DFT results

GaAg$_2$Ca (Pnma, orthorhombic) by DFT-r2SCAN => current spin polarisation (positive for majority spin) 0.00 %, minimum plasma frequency over all directions 2.09 eV, ω$_p$ (maximum over directions) 3.54 eV, resistivity scaling figure of merit ρ$_0$ × λ 29.6 10⁻¹⁶ Ω m², ρ$_{0λ}$ along the optimal transport axis 20.4 10⁻¹⁶ Ω m², ρ$_{0λ}$ along the worst transport axis 50.3 10⁻¹⁶ Ω m²
1T-LiTiSe2 (P-3m1) by r²SCAN+rVV10 => current spin polarisation (positive for majority spin) 92 %, RMS Fermi velocity v$_F$,rms 2.75 10⁵ m/s, minimum plasma frequency over all directions 0.79 eV, resistivity scaling figure of merit ρ$_0$ × λ 53.3 10⁻¹⁶ Ω m², ρ$_{0λ}$ along the optimal transport axis 38.6 10⁻¹⁶ Ω m², ρ$_{0λ}$ along the worst transport axis 221.7 10⁻¹⁶ Ω m²
Bi$_2$Ba$_2$RbO$_7$ (I4/mmm, tetragonal) by DFT-r2SCAN => current spin polarisation (positive for majority spin) 0.00 %, minimum plasma frequency over all directions 0.45 eV, ω$_p$ (maximum over directions) 2.88 eV, resistivity scaling figure of merit ρ$_0$ × λ 59.9 10⁻¹⁶ Ω m², ρ$_{0λ}$ along the optimal transport axis 41.8 10⁻¹⁶ Ω m², ρ$_{0λ}$ along the worst transport axis 463.1 10⁻¹⁶ Ω m²
Pd2AsSe (P-6m2) by r²SCAN+rVV10 => current spin polarisation (positive for majority spin) 0.00 %, RMS Fermi velocity v$_F$,rms 5.83 10⁵ m/s, minimum plasma frequency over all directions 5.40 eV, resistivity scaling figure of merit ρ$_0$ × λ 10.1 10⁻¹⁶ Ω m², ρ$_{0λ}$ along the optimal transport axis 9.1 10⁻¹⁶ Ω m², ρ$_{0λ}$ along the worst transport axis 10.8 10⁻¹⁶ Ω m²
AlNb$_2$C MAX phase (P6$_3$/mmc, hexagonal) by DFT-r2SCAN => current spin polarisation (positive for majority spin) 0.00 %, minimum plasma frequency over all directions 2.43 eV, ω$_p$ (maximum over directions) 5.57 eV, resistivity scaling figure of merit ρ$_0$ × λ 13.4 10⁻¹⁶ Ω m², ρ$_{0λ}$ along the optimal transport axis 10.0 10⁻¹⁶ Ω m², ρ$_{0λ}$ along the worst transport axis 42.4 10⁻¹⁶ Ω m²
Zn$_3$Ag (P6$_3$/mmc, hexagonal) by DFT-r2SCAN => current spin polarisation (positive for majority spin) 0.00 %, minimum plasma frequency over all directions 8.84 eV, ω$_p$ (maximum over directions) 8.86 eV, resistivity scaling figure of merit ρ$_0$ × λ 9.4 10⁻¹⁶ Ω m², ρ$_{0λ}$ along the optimal transport axis 9.2 10⁻¹⁶ Ω m², ρ$_{0λ}$ along the worst transport axis 9.5 10⁻¹⁶ Ω m²
Be$_3$Ta (R$\bar{3}$m, rhombohedral) by DFT-r2SCAN => current spin polarisation (positive for majority spin) 0.00 %, minimum plasma frequency over all directions 3.21 eV, ω$_p$ (maximum over directions) 3.74 eV, resistivity scaling figure of merit ρ$_0$ × λ 18.8 10⁻¹⁶ Ω m², ρ$_{0λ}$ along the optimal transport axis 17.5 10⁻¹⁶ Ω m², ρ$_{0λ}$ along the worst transport axis 22.1 10⁻¹⁶ Ω m²
PbMo6S8 (R-3) by DFT-r2SCAN => current spin polarisation (positive for majority spin) -18 %, minimum plasma frequency over all directions 1.15 eV, ω$_p$ (maximum over directions) 1.49 eV, resistivity scaling figure of merit ρ$_0$ × λ 48.3 10⁻¹⁶ Ω m², ρ$_{0λ}$ along the optimal transport axis 38.9 10⁻¹⁶ Ω m², ρ$_{0λ}$ along the worst transport axis 55.0 10⁻¹⁶ Ω m²
GeSbTe3 (R3m) by r²SCAN+rVV10 => current spin polarisation (positive for majority spin) 0.00 %, RMS Fermi velocity v$_F$,rms 6.05 10⁵ m/s, minimum plasma frequency over all directions 3.18 eV, resistivity scaling figure of merit ρ$_0$ × λ 20.5 10⁻¹⁶ Ω m², ρ$_{0λ}$ along the optimal transport axis 17.9 10⁻¹⁶ Ω m², ρ$_{0λ}$ along the worst transport axis 29.2 10⁻¹⁶ Ω m²
Sc$_5$CN$_4$ (I4/m, tetragonal) by DFT-r2SCAN => current spin polarisation (positive for majority spin) 0.00 %, minimum plasma frequency over all directions 2.71 eV, ω$_p$ (maximum over directions) 4.32 eV, resistivity scaling figure of merit ρ$_0$ × λ 20.1 10⁻¹⁶ Ω m², ρ$_{0λ}$ along the optimal transport axis 11.6 10⁻¹⁶ Ω m², ρ$_{0λ}$ along the worst transport axis 31.9 10⁻¹⁶ Ω m²
yttrium nickel borocarbide (YNi$_2$B$_2$C) (I4/mmm, tetragonal) by DFT-r2SCAN => current spin polarisation (positive for majority spin) 0.00 %, minimum plasma frequency over all directions 4.35 eV, ω$_p$ (maximum over directions) 4.91 eV, resistivity scaling figure of merit ρ$_0$ × λ 10.0 10⁻¹⁶ Ω m², ρ$_{0λ}$ along the optimal transport axis 9.3 10⁻¹⁶ Ω m², ρ$_{0λ}$ along the worst transport axis 11.5 10⁻¹⁶ Ω m²
ordered Mg$_{0.5}$Cd$_{0.5}$Ag (Fm$\bar{3}$m, cubic) by DFT-r2SCAN => current spin polarisation (positive for majority spin) 0.00 %, minimum plasma frequency over all directions 8.73 eV, ω$_p$ (maximum over directions) 8.73 eV, resistivity scaling figure of merit ρ$_0$ × λ 9.4 10⁻¹⁶ Ω m², ρ$_{0λ}$ along the optimal transport axis 9.4 10⁻¹⁶ Ω m², ρ$_{0λ}$ along the worst transport axis 9.4 10⁻¹⁶ Ω m²
Cu$_3$GeSe$_4$ (I$\bar{4}$2m, tetragonal) by DFT-r2SCAN => current spin polarisation (positive for majority spin) 0.00 %, minimum plasma frequency over all directions 2.94 eV, ω$_p$ (maximum over directions) 3.01 eV, resistivity scaling figure of merit ρ$_0$ × λ 22.3 10⁻¹⁶ Ω m², ρ$_{0λ}$ along the optimal transport axis 21.6 10⁻¹⁶ Ω m², ρ$_{0λ}$ along the worst transport axis 23.7 10⁻¹⁶ Ω m²
1T-niobium ditelluride (P$\bar{3}$m1, trigonal) by DFT-r2SCAN => current spin polarisation (positive for majority spin) 0.00 %, minimum plasma frequency over all directions 2.84 eV, ω$_p$ (maximum over directions) 4.32 eV, resistivity scaling figure of merit ρ$_0$ × λ 16.0 10⁻¹⁶ Ω m², ρ$_{0λ}$ along the optimal transport axis 13.3 10⁻¹⁶ Ω m², ρ$_{0λ}$ along the worst transport axis 27.3 10⁻¹⁶ Ω m²
Ni$_3$Mo$_4$ (P6/mmm, hexagonal) by DFT-r2SCAN => current spin polarisation (positive for majority spin) -6 %, minimum plasma frequency over all directions 4.43 eV, ω$_p$ (maximum over directions) 5.61 eV, resistivity scaling figure of merit ρ$_0$ × λ 8.9 10⁻¹⁶ Ω m², ρ$_{0λ}$ along the optimal transport axis 7.3 10⁻¹⁶ Ω m², ρ$_{0λ}$ along the worst transport axis 9.9 10⁻¹⁶ Ω m²
Mg$_5$SbI$_4$ (I4/m, tetragonal) by r²SCAN+rVV10 => current spin polarisation (positive for majority spin) 0.00 %, RMS Fermi velocity v$_F$,rms 6.78 10⁵ m/s, minimum plasma frequency over all directions 3.48 eV, resistivity scaling figure of merit ρ$_0$ × λ 21.6 10⁻¹⁶ Ω m², ρ$_{0λ}$ along the optimal transport axis 15.3 10⁻¹⁶ Ω m², ρ$_{0λ}$ along the worst transport axis 27.1 10⁻¹⁶ Ω m²
InY$_2$N (P6$_3$/mmc, hexagonal) by DFT-r2SCAN => current spin polarisation (positive for majority spin) 0.00 %, minimum plasma frequency over all directions 2.05 eV, ω$_p$ (maximum over directions) 4.70 eV, resistivity scaling figure of merit ρ$_0$ × λ 15.7 10⁻¹⁶ Ω m², ρ$_{0λ}$ along the optimal transport axis 11.7 10⁻¹⁶ Ω m², ρ$_{0λ}$ along the worst transport axis 49.7 10⁻¹⁶ Ω m²
ordered Hf$_{0.5}$Zr$_{0.5}$C (P4/mmm, tetragonal) by r²SCAN+rVV10 => current spin polarisation (positive for majority spin) 0.00 %, RMS Fermi velocity v$_F$,rms 6.56 10⁵ m/s, minimum plasma frequency over all directions 3.23 eV, resistivity scaling figure of merit ρ$_0$ × λ 31.8 10⁻¹⁶ Ω m², ρ$_{0λ}$ along the optimal transport axis 29.1 10⁻¹⁶ Ω m², ρ$_{0λ}$ along the worst transport axis 33.3 10⁻¹⁶ Ω m²
CoTaTi$_2$ (Fm$\bar{3}$m, cubic) by r²SCAN+rVV10 => current spin polarisation (positive for majority spin) -28 %, RMS Fermi velocity v$_F$,rms 3.41 10⁵ m/s, minimum plasma frequency over all directions 4.75 eV, resistivity scaling figure of merit ρ$_0$ × λ 8.0 10⁻¹⁶ Ω m², ρ$_{0λ}$ along the optimal transport axis 8.0 10⁻¹⁶ Ω m², ρ$_{0λ}$ along the worst transport axis 8.0 10⁻¹⁶ Ω m²
Ge2AsTe6 (C2/c) by r²SCAN+rVV10 => current spin polarisation (positive for majority spin) 0.00 %, RMS Fermi velocity v$_F$,rms 4.09 10⁵ m/s, minimum plasma frequency over all directions 2.22 eV, resistivity scaling figure of merit ρ$_0$ × λ 33.1 10⁻¹⁶ Ω m², ρ$_{0λ}$ along the optimal transport axis 25.9 10⁻¹⁶ Ω m², ρ$_{0λ}$ along the worst transport axis 43.9 10⁻¹⁶ Ω m²
In$_7$Cs$_2$Sb (P$\bar{4}$m2, tetragonal) by DFT-r2SCAN => current spin polarisation (positive for majority spin) 0.00 %, minimum plasma frequency over all directions 1.47 eV, ω$_p$ (maximum over directions) 4.21 eV, resistivity scaling figure of merit ρ$_0$ × λ 27.3 10⁻¹⁶ Ω m², ρ$_{0λ}$ along the optimal transport axis 19.5 10⁻¹⁶ Ω m², ρ$_{0λ}$ along the worst transport axis 129.6 10⁻¹⁶ Ω m²
Be$_2$Co (Cmcm, orthorhombic) by DFT-r2SCAN => current spin polarisation (positive for majority spin) 0.00 %, minimum plasma frequency over all directions 3.79 eV, ω$_p$ (maximum over directions) 6.40 eV, resistivity scaling figure of merit ρ$_0$ × λ 10.7 10⁻¹⁶ Ω m², ρ$_{0λ}$ along the optimal transport axis 6.7 10⁻¹⁶ Ω m², ρ$_{0λ}$ along the worst transport axis 16.3 10⁻¹⁶ Ω m²
MoTa$_4$C$_4$ (I4/m, tetragonal) by r²SCAN+rVV10 => current spin polarisation (positive for majority spin) 0.00 %, RMS Fermi velocity v$_F$,rms 5.47 10⁵ m/s, minimum plasma frequency over all directions 3.32 eV, resistivity scaling figure of merit ρ$_0$ × λ 18.5 10⁻¹⁶ Ω m², ρ$_{0λ}$ along the optimal transport axis 15.8 10⁻¹⁶ Ω m², ρ$_{0λ}$ along the worst transport axis 27.6 10⁻¹⁶ Ω m²
W$_5$Ge$_3$ (I4/mcm, tetragonal) by DFT-r2SCAN => current spin polarisation (positive for majority spin) 0.00 %, minimum plasma frequency over all directions 3.45 eV, ω$_p$ (maximum over directions) 3.57 eV, resistivity scaling figure of merit ρ$_0$ × λ 13.6 10⁻¹⁶ Ω m², ρ$_{0λ}$ along the optimal transport axis 12.9 10⁻¹⁶ Ω m², ρ$_{0λ}$ along the worst transport axis 15.2 10⁻¹⁶ Ω m²
In$_3$Te$_2$Se$_2$ (C2/m, monoclinic) by r²SCAN+rVV10 => current spin polarisation (positive for majority spin) 0.00 %, RMS Fermi velocity v$_F$,rms 7.95 10⁵ m/s, minimum plasma frequency over all directions 2.54 eV, resistivity scaling figure of merit ρ$_0$ × λ 33.4 10⁻¹⁶ Ω m², ρ$_{0λ}$ along the optimal transport axis 26.2 10⁻¹⁶ Ω m², ρ$_{0λ}$ along the worst transport axis 60.0 10⁻¹⁶ Ω m²
Nb$_2$LaBaO$_6$ (Cmmm, orthorhombic) by DFT-r2SCAN => current spin polarisation (positive for majority spin) 0.00 %, minimum plasma frequency over all directions 1.26 eV, ω$_p$ (maximum over directions) 4.95 eV, resistivity scaling figure of merit ρ$_0$ × λ 19.1 10⁻¹⁶ Ω m², ρ$_{0λ}$ along the optimal transport axis 11.3 10⁻¹⁶ Ω m², ρ$_{0λ}$ along the worst transport axis 111.7 10⁻¹⁶ Ω m²
BaBi2 (Cmcm) by r²SCAN+rVV10 => current spin polarisation (positive for majority spin) 0.00 %, RMS Fermi velocity v$_F$,rms 8.96 10⁵ m/s, minimum plasma frequency over all directions 0.90 eV, resistivity scaling figure of merit ρ$_0$ × λ 33.7 10⁻¹⁶ Ω m², ρ$_{0λ}$ along the optimal transport axis 20.5 10⁻¹⁶ Ω m², ρ$_{0λ}$ along the worst transport axis 289.0 10⁻¹⁶ Ω m²
Ti$_2$Ge$_3$ (Cmce, orthorhombic) by DFT-r2SCAN => current spin polarisation (positive for majority spin) 0.00 %, minimum plasma frequency over all directions 1.62 eV, ω$_p$ (maximum over directions) 2.98 eV, resistivity scaling figure of merit ρ$_0$ × λ 27.1 10⁻¹⁶ Ω m², ρ$_{0λ}$ along the optimal transport axis 18.4 10⁻¹⁶ Ω m², ρ$_{0λ}$ along the worst transport axis 64.5 10⁻¹⁶ Ω m²
Pt$_8$Ru (I4/mmm, tetragonal) by DFT-r2SCAN => current spin polarisation (positive for majority spin) 31 %, minimum plasma frequency over all directions 5.90 eV, ω$_p$ (maximum over directions) 6.21 eV, resistivity scaling figure of merit ρ$_0$ × λ 7.7 10⁻¹⁶ Ω m², ρ$_{0λ}$ along the optimal transport axis 7.1 10⁻¹⁶ Ω m², ρ$_{0λ}$ along the worst transport axis 8.0 10⁻¹⁶ Ω m²
AlBr₆Cs₂Hg (Fm-3m) by r²SCAN+rVV10 => current spin polarisation (positive for majority spin) 0.00 %, RMS Fermi velocity v$_F$,rms 5.60 10⁵ m/s, minimum plasma frequency over all directions 2.06 eV, resistivity scaling figure of merit ρ$_0$ × λ 66.1 10⁻¹⁶ Ω m², ρ$_{0λ}$ along the optimal transport axis 66.1 10⁻¹⁶ Ω m², ρ$_{0λ}$ along the worst transport axis 66.1 10⁻¹⁶ Ω m²
parkerite-type Bi$_2$Rh$_3$S$_2$ by r²SCAN+rVV10 => current spin polarisation (positive for majority spin) 0.00 %, RMS Fermi velocity v$_F$,rms 3.93 10⁵ m/s, minimum plasma frequency over all directions 1.84 eV, resistivity scaling figure of merit ρ$_0$ × λ 34.5 10⁻¹⁶ Ω m², ρ$_{0λ}$ along the optimal transport axis 24.9 10⁻¹⁶ Ω m², ρ$_{0λ}$ along the worst transport axis 62.4 10⁻¹⁶ Ω m²
Pd3Se4 (C2/m) by DFT-r2SCAN => current spin polarisation (positive for majority spin) 0.00 %, minimum plasma frequency over all directions 1.96 eV, ω$_p$ (maximum over directions) 3.20 eV, resistivity scaling figure of merit ρ$_0$ × λ 32.4 10⁻¹⁶ Ω m², ρ$_{0λ}$ along the optimal transport axis 23.8 10⁻¹⁶ Ω m², ρ$_{0λ}$ along the worst transport axis 46.8 10⁻¹⁶ Ω m²